Relaxed structures from a DFT study of interstitial Si at the Si core of the 90° Shockley partial in SiC (F-43m)

They can include metastable forms and reference structures, such as a clean host or a free molecule. Learned potentials proposed many of the starting structures, and made any amorphous part.

The defect in the dipole's cell (C288Si289, charge +2), relaxed in r2SCAN:
577
Lattice="15.0888 -15.1411 0.0158 16.9147 15.1411 -0.0209 0 0 12.3218" pbc="T T T"
C 8.442 -7.878 0.015
C 13.821 -7.881 0.006
C 19.134 -7.868 0.008
Si 15.605 -7.253 0.005
Si 20.904 -7.257 0.016
Si 10.239 -7.24 0.013
C 15.645 -5.363 0.005
C 20.928 -5.387 0.013
C 10.269 -5.315 0.012
Si 22.7 -4.789 0.025
Si 6.591 -4.706 0.008
Si 12.092 -4.714 0.008
Si 17.434 -4.733 0.004
C 22.754 -2.906 0.023
C 27.841 -2.921 0.002
C 12.194 -2.817 0.008
Si 14.042 -2.198 0.004
C 14.298 -0.311 0.003
Si 11.024 0.494 0.035
C 16.284 2.212 -0.002
C 27.264 2.156 -0.001
C 11.076 2.341 -0.001
Si 18.089 2.844 -0.007
Si 12.842 2.906 0.002
C 18.156 4.734 -0.002
C 23.55 4.683 0.025
C 7.58 4.761 -0.004
C 12.867 4.763 0.007
Si 25.351 5.33 0.001
Si 9.346 5.376 0
Si 14.635 5.38 0.002
Si 19.953 5.354 0.001
C 9.338 7.226 0.005
C 14.634 7.253 0.004
C 19.966 7.253 -0.002
Si 11.103 7.847 0.022
Si 16.4 7.887 -0.003
Si 21.754 7.883 0.001
C 11.078 9.707 0.047
C 16.359 9.772 -0.01
C 21.725 9.788 -0.011
Si 12.824 10.352 0.003
Si 18.121 10.405 -0.015
Si 23.546 2.755 0.061
Si 24.523 -2.326 0.167
Si 8.849 0.447 0.54
C 25.056 -0.503 0.601
C 26.587 -0.497 1.309
C 13.045 -12.936 1.537
Si 14.802 -12.294 1.538
C 14.733 -10.405 1.543
C 20.024 -10.368 1.533
Si 11.127 -9.805 1.55
Si 16.496 -9.768 1.543
C 16.488 -7.883 1.545
Si 12.929 -7.254 1.548
Si 18.257 -7.247 1.547
C 12.968 -5.352 1.549
C 18.292 -5.368 1.545
C 7.549 -5.29 1.546
Si 20.067 -4.754 1.549
Si 14.776 -4.731 1.545
Si 9.36 -4.648 1.533
C 20.152 -2.871 1.539
C 3.811 -2.823 1.541
C 14.888 -2.838 1.543
C 9.39 -2.663 1.501
Si 26.962 -2.332 1.55
Si 5.583 -2.155 1.542
Si 16.709 -2.203 1.535
Si 11.329 -2.147 1.531
C 22.174 -0.384 1.485
C 5.212 -0.275 1.48
C 16.962 -0.318 1.514
Si 3.407 0.338 1.492
Si 18.78 0.312 1.491
Si 30.164 0.311 1.498
C 3.242 2.228 1.512
C 8.46 2.215 1.506
C 13.649 2.224 1.546
C 18.97 2.2 1.525
Si 26.266 2.726 1.546
Si 20.803 2.805 1.53
Si 4.954 2.915 1.505
Si 15.439 2.854 1.541
C 15.498 4.737 1.542
C 20.85 4.711 1.539
C 26.242 4.667 1.535
Si 6.694 5.382 1.535
Si 17.281 5.369 1.539
C 17.29 7.258 1.538
C 22.668 7.256 1.545
Si 13.747 7.87 1.547
Si 19.07 7.888 1.536
C 13.71 9.745 1.546
C 19.036 9.784 1.529
Si 15.459 10.393 1.531
Si 20.812 10.422 1.528
C 15.366 12.278 1.515
Si 17.102 12.928 1.51
C 16.884 14.821 1.497
C 11.129 -7.884 1.551
C 21.779 -7.903 1.553
Si 23.546 -7.299 1.556
Si 7.545 -7.233 1.557
C 23.541 -5.454 1.561
Si 25.29 -4.841 1.624
Si 21.927 -2.274 1.552
C 11.707 -0.279 1.572
Si 13.511 0.338 1.559
Si 10.23 2.915 1.56
C 10.214 4.762 1.55
Si 22.656 5.328 1.563
Si 11.992 5.374 1.551
C 11.984 7.233 1.559
C 25.262 -2.999 1.711
C 24.385 2.107 1.651
Si 23.922 0.23 1.864
Si 8.062 0.442 2.506
C 29.272 -0.338 2.997
Si 21.348 0.268 3.016
Si 27.395 0.263 2.954
Si 5.897 0.501 3.022
Si 14.46 12.915 3.047
C 15.706 -12.926 3.076
Si 17.448 -12.282 3.076
C 12.047 -10.422 3.084
C 17.389 -10.401 3.081
Si 13.827 -9.782 3.082
Si 19.139 -9.755 3.083
C 8.442 -7.882 3.094
C 13.821 -7.886 3.085
C 19.129 -7.888 3.085
Si 15.604 -7.254 3.084
Si 20.893 -7.277 3.088
Si 10.235 -7.233 3.088
C 15.646 -5.365 3.084
C 20.904 -5.423 3.088
C 10.255 -5.293 3.087
Si 22.67 -4.849 3.093
Si 12.084 -4.706 3.087
Si 17.432 -4.733 3.083
Si 6.652 -4.645 3.091
C 22.677 -3.024 3.088
C 27.845 -2.906 3.097
C 12.172 -2.805 3.086
C 17.539 -2.846 3.078
C 6.649 -2.659 3.088
Si 2.86 -2.202 3.072
Si 14.044 -2.19 3.083
Si 19.332 -2.222 3.076
C 2.622 -0.306 3.054
C 14.345 -0.308 3.079
C 19.555 -0.335 3.053
Si 0.809 0.324 3.052
Si 16.141 0.326 3.067
Si 10.952 0.352 3.146
C 11.029 2.241 3.104
C 16.299 2.214 3.074
C 21.663 2.156 3.093
C 27.239 2.162 3.058
C 5.8 2.353 3.063
Si 18.101 2.844 3.07
Si 29.025 2.818 3.052
Si 7.564 2.908 3.116
Si 12.816 2.863 3.093
C 12.852 4.737 3.091
C 18.165 4.737 3.075
C 23.547 4.682 3.124
C 7.591 4.758 3.079
Si 25.351 5.326 3.083
Si 9.348 5.396 3.086
Si 14.629 5.368 3.084
Si 19.962 5.359 3.079
C 9.336 7.242 3.086
C 14.63 7.245 3.084
C 19.979 7.266 3.075
Si 11.107 7.846 3.104
Si 16.398 7.884 3.078
Si 21.772 7.903 3.081
C 11.088 9.695 3.128
C 16.358 9.77 3.071
C 21.763 9.833 3.07
Si 12.825 10.357 3.091
Si 18.121 10.405 3.066
C 18.022 12.296 3.053
Si 8.615 -2.134 3.152
Si 23.535 2.756 3.181
Si 24.357 -2.35 3.264
C 9.238 -0.333 3.543
C 23.846 -0.517 3.726
C 22.309 -0.504 4.401
C 26.73 -0.383 4.539
C 13.031 -12.939 4.612
Si 14.795 -12.298 4.614
C 14.728 -10.408 4.622
C 20.025 -10.361 4.633
Si 11.146 -9.784 4.625
Si 16.494 -9.77 4.621
C 11.139 -7.874 4.624
C 16.485 -7.886 4.624
C 21.779 -7.887 4.629
Si 12.934 -7.25 4.624
Si 18.254 -7.25 4.623
Si 23.547 -7.284 4.643
Si 7.543 -7.24 4.636
C 12.972 -5.351 4.623
C 18.287 -5.375 4.624
C 23.544 -5.434 4.646
C 7.55 -5.304 4.634
Si 20.061 -4.767 4.624
Si 14.778 -4.73 4.623
C 20.138 -2.895 4.619
C 3.815 -2.82 4.611
C 14.891 -2.838 4.621
Si 21.909 -2.33 4.609
Si 26.957 -2.274 4.626
Si 5.589 -2.157 4.606
Si 16.708 -2.202 4.619
C 5.263 -0.268 4.582
C 11.799 -0.29 4.647
C 16.951 -0.316 4.616
Si 3.434 0.345 4.597
Si 13.552 0.334 4.632
Si 18.756 0.316 4.6
Si 30.14 0.309 4.554
C 3.248 2.232 4.605
C 13.667 2.224 4.627
C 18.957 2.206 4.615
Si 20.783 2.819 4.618
Si 26.336 2.805 4.631
Si 4.957 2.921 4.62
Si 15.449 2.855 4.618
Si 10.224 2.957 4.635
C 15.503 4.74 4.621
C 20.843 4.72 4.624
C 26.277 4.711 4.617
C 10.224 4.795 4.623
Si 22.649 5.338 4.645
Si 6.693 5.4 4.618
Si 11.999 5.387 4.633
Si 17.285 5.369 4.617
C 11.99 7.242 4.641
C 17.293 7.259 4.617
C 22.664 7.259 4.627
Si 13.752 7.873 4.627
Si 19.073 7.888 4.615
C 13.715 9.743 4.625
C 19.038 9.785 4.606
Si 15.46 10.397 4.61
Si 20.815 10.423 4.607
C 15.365 12.286 4.593
Si 17.102 12.931 4.588
C 16.876 14.823 4.559
Si 25.3 -4.827 4.683
Si 9.373 -4.693 4.662
C 25.276 -2.978 4.736
C 9.422 -2.777 4.714
Si 11.355 -2.159 4.66
C 24.556 2.14 4.736
C 8.471 2.295 4.675
Si 24.987 0.257 4.948
Si 8.887 0.51 5.136
Si 21.521 0.258 6.045
C 2.617 -0.307 6.132
C 19.644 -0.339 6.1
C 29.354 -0.341 6.111
Si 0.797 0.324 6.128
Si 27.561 0.262 6.072
Si 6.013 0.382 6.135
Si 10.997 0.514 6.119
C 21.694 2.157 6.135
C 5.863 2.27 6.144
Si 29.036 2.829 6.145
Si 18.125 10.409 6.146
C 18.027 12.3 6.132
Si 14.465 12.907 6.133
C 15.698 -12.925 6.153
Si 17.438 -12.278 6.155
C 12.05 -10.415 6.166
C 17.387 -10.394 6.16
Si 13.83 -9.778 6.164
Si 19.134 -9.731 6.161
C 8.443 -7.885 6.177
C 13.821 -7.882 6.166
C 19.133 -7.864 6.164
Si 10.244 -7.257 6.173
Si 15.605 -7.253 6.165
Si 20.902 -7.25 6.168
C 15.646 -5.363 6.165
C 20.927 -5.382 6.168
C 10.281 -5.349 6.175
Si 22.7 -4.786 6.184
Si 6.594 -4.709 6.169
Si 12.098 -4.727 6.17
Si 17.434 -4.733 6.164
C 22.753 -2.903 6.183
C 27.842 -2.918 6.162
C 6.516 -2.811 6.162
C 12.213 -2.832 6.174
C 17.543 -2.844 6.16
Si 2.867 -2.198 6.152
Si 8.319 -2.192 6.2
Si 14.056 -2.199 6.168
Si 19.344 -2.221 6.152
C 14.339 -0.316 6.173
Si 16.127 0.324 6.159
C 16.293 2.213 6.161
C 27.263 2.156 6.159
C 11.098 2.363 6.171
Si 18.094 2.845 6.155
Si 23.546 2.754 6.222
Si 12.855 2.913 6.168
Si 7.569 2.961 6.16
C 18.159 4.735 6.16
C 23.549 4.681 6.186
C 7.575 4.8 6.161
C 12.877 4.772 6.169
Si 25.35 5.326 6.162
Si 9.345 5.399 6.165
Si 14.642 5.385 6.164
Si 19.955 5.354 6.163
C 9.339 7.244 6.167
C 14.639 7.258 6.166
C 19.967 7.254 6.159
Si 11.106 7.856 6.183
Si 16.404 7.89 6.158
Si 21.754 7.883 6.164
C 11.08 9.714 6.208
C 16.362 9.776 6.151
C 21.727 9.788 6.152
Si 12.826 10.356 6.163
Si 24.523 -2.325 6.327
C 7.755 -0.323 6.298
C 25.056 -0.502 6.761
C 26.587 -0.495 7.469
C 22.175 -0.384 7.648
C 16.88 14.822 7.647
C 13.044 -12.935 7.696
Si 14.8 -12.293 7.697
C 14.732 -10.404 7.703
C 20.019 -10.352 7.691
Si 11.129 -9.81 7.711
Si 16.496 -9.766 7.702
C 11.132 -7.895 7.714
C 16.488 -7.882 7.705
C 21.772 -7.872 7.709
Si 12.93 -7.26 7.71
Si 23.545 -7.286 7.718
Si 7.543 -7.241 7.718
Si 18.257 -7.245 7.706
C 12.972 -5.357 7.713
C 18.292 -5.367 7.706
C 23.542 -5.445 7.722
C 7.548 -5.303 7.707
Si 20.068 -4.753 7.709
Si 9.372 -4.693 7.692
Si 14.778 -4.734 7.708
C 20.152 -2.871 7.701
C 3.81 -2.817 7.704
C 9.417 -2.766 7.662
C 14.892 -2.842 7.71
Si 21.928 -2.273 7.714
Si 26.963 -2.33 7.71
Si 11.328 -2.162 7.678
Si 16.711 -2.205 7.701
Si 5.58 -2.146 7.705
C 5.226 -0.255 7.682
C 11.672 -0.277 7.673
C 16.962 -0.32 7.687
Si 3.415 0.349 7.68
Si 13.492 0.338 7.687
Si 18.78 0.31 7.659
Si 30.162 0.312 7.653
C 3.239 2.237 7.676
C 13.655 2.222 7.704
C 18.97 2.199 7.688
C 8.431 2.335 7.702
Si 26.265 2.724 7.707
Si 20.802 2.804 7.692
Si 4.95 2.929 7.665
Si 10.217 2.93 7.707
Si 15.441 2.852 7.701
C 15.499 4.737 7.703
C 20.849 4.709 7.701
C 26.242 4.664 7.696
C 10.214 4.779 7.709
Si 22.655 5.325 7.725
Si 6.681 5.425 7.687
Si 11.993 5.38 7.708
Si 17.281 5.369 7.7
C 11.986 7.239 7.719
C 17.291 7.259 7.699
C 22.666 7.251 7.707
Si 13.749 7.873 7.707
Si 19.071 7.889 7.697
C 13.711 9.747 7.706
C 19.036 9.786 7.69
Si 15.459 10.394 7.692
Si 20.812 10.425 7.689
C 15.365 12.28 7.675
Si 17.1 12.929 7.669
Si 25.291 -4.836 7.786
Si 8.329 0.517 7.795
C 24.384 2.106 7.813
C 25.262 -2.996 7.873
Si 23.922 0.23 8.026
C 9.185 -0.316 9.148
Si 27.394 0.263 9.114
C 15.698 -12.924 9.235
Si 17.439 -12.276 9.235
C 12.047 -10.423 9.248
C 17.385 -10.396 9.242
Si 13.828 -9.782 9.244
Si 19.135 -9.748 9.243
C 13.822 -7.887 9.248
C 19.128 -7.883 9.247
Si 15.605 -7.255 9.247
C 15.647 -5.366 9.248
C 10.261 -5.316 9.248
Si 12.084 -4.711 9.247
Si 17.434 -4.735 9.246
Si 6.648 -4.647 9.247
C 12.167 -2.803 9.245
C 17.541 -2.849 9.243
C 6.644 -2.654 9.236
Si 2.846 -2.198 9.23
Si 14.034 -2.196 9.243
Si 19.333 -2.225 9.24
Si 8.607 -2.149 9.227
C 2.58 -0.306 9.204
C 14.292 -0.31 9.238
C 19.555 -0.337 9.218
C 29.27 -0.338 9.155
Si 0.788 0.324 9.206
Si 16.116 0.325 9.229
Si 21.348 0.267 9.179
Si 10.912 0.361 9.232
Si 5.933 0.534 9.22
C 11.025 2.237 9.238
C 16.292 2.212 9.237
C 27.239 2.162 9.219
C 5.799 2.381 9.215
Si 18.097 2.841 9.232
Si 29.024 2.818 9.213
Si 12.808 2.861 9.242
Si 7.543 3.011 9.217
C 12.848 4.734 9.247
C 18.162 4.735 9.237
C 7.569 4.833 9.229
Si 25.351 5.323 9.244
Si 9.343 5.408 9.243
Si 14.625 5.365 9.243
Si 19.96 5.357 9.24
C 14.628 7.243 9.245
C 9.338 7.252 9.248
C 19.977 7.265 9.237
Si 16.396 7.882 9.238
Si 21.771 7.901 9.241
C 16.356 9.768 9.232
C 21.76 9.832 9.23
Si 18.117 10.404 9.227
C 18.014 12.293 9.213
Si 14.459 12.915 9.207
C 8.442 -7.886 9.256
Si 20.891 -7.269 9.253
Si 10.238 -7.244 9.251
C 20.904 -5.417 9.252
Si 22.67 -4.846 9.256
C 22.678 -3.022 9.25
C 27.845 -2.906 9.257
C 21.663 2.155 9.255
Si 23.535 2.755 9.343
C 23.546 4.68 9.286
Si 11.108 7.849 9.264
C 11.089 9.697 9.289
Si 12.825 10.357 9.252
Si 24.358 -2.349 9.426
C 23.847 -0.517 9.888
Si 8.085 0.528 10.307
C 22.311 -0.505 10.564
C 26.732 -0.383 10.701
C 5.142 -0.262 10.716
Si 3.376 0.346 10.742
Si 30.134 0.308 10.716
C 8.416 2.313 10.725
Si 17.096 12.929 10.748
C 16.862 14.822 10.718
C 13.028 -12.94 10.774
Si 14.792 -12.298 10.776
C 14.728 -10.408 10.784
C 20.02 -10.357 10.795
Si 11.146 -9.783 10.79
Si 16.493 -9.769 10.784
C 11.139 -7.872 10.792
C 16.486 -7.886 10.787
C 21.776 -7.882 10.8
Si 18.254 -7.251 10.788
Si 23.547 -7.285 10.807
Si 7.542 -7.238 10.795
Si 12.933 -7.248 10.787
C 18.288 -5.376 10.788
C 23.544 -5.435 10.809
C 7.548 -5.298 10.792
C 12.97 -5.347 10.787
Si 20.062 -4.768 10.79
Si 25.3 -4.829 10.845
Si 9.37 -4.683 10.798
Si 14.777 -4.729 10.786
C 20.14 -2.896 10.783
C 3.801 -2.825 10.766
C 9.415 -2.753 10.809
C 14.885 -2.837 10.782
Si 21.91 -2.33 10.772
Si 26.957 -2.274 10.788
Si 11.322 -2.165 10.807
Si 16.703 -2.204 10.78
Si 5.565 -2.143 10.755
C 11.659 -0.282 10.801
C 16.934 -0.318 10.774
Si 13.487 0.338 10.786
Si 18.748 0.315 10.76
C 3.232 2.236 10.761
C 13.648 2.221 10.783
C 18.953 2.204 10.776
Si 20.781 2.818 10.779
Si 26.336 2.805 10.793
Si 4.944 2.925 10.768
Si 10.195 2.909 10.762
Si 15.438 2.851 10.777
C 15.496 4.735 10.782
C 20.841 4.72 10.785
C 26.278 4.711 10.78
C 10.211 4.762 10.777
Si 22.649 5.338 10.806
Si 6.686 5.409 10.781
Si 11.987 5.372 10.789
Si 17.28 5.366 10.778
C 11.984 7.231 10.8
C 17.289 7.255 10.778
C 22.664 7.259 10.787
Si 13.747 7.866 10.787
Si 19.069 7.885 10.776
C 13.712 9.737 10.785
C 19.034 9.781 10.767
Si 15.457 10.393 10.771
Si 20.809 10.421 10.766
C 15.361 12.282 10.754
C 25.277 -2.979 10.898
C 24.557 2.14 10.897
Si 24.988 0.257 11.11
C 7.663 -0.359 11.822
Si 8.295 -2.171 12.245
Si 21.521 0.258 12.204
Si 27.561 0.261 12.236
Si 5.959 0.363 12.235
C 15.694 -12.927 12.315
Si 17.435 -12.278 12.316
C 12.05 -10.415 12.33
C 17.386 -10.395 12.324
Si 13.83 -9.777 12.327
Si 19.135 -9.735 12.327
C 6.504 -2.808 12.317
C 17.542 -2.845 12.319
Si 2.858 -2.2 12.31
Si 19.343 -2.221 12.312
C 2.58 -0.311 12.287
C 19.642 -0.34 12.257
C 29.354 -0.342 12.276
Si 0.779 0.321 12.289
Si 16.108 0.326 12.313
C 21.694 2.157 12.295
C 5.845 2.253 12.292
Si 29.036 2.829 12.308
Si 7.549 2.916 12.286
C 18.021 12.295 12.293
Si 14.464 12.905 12.296
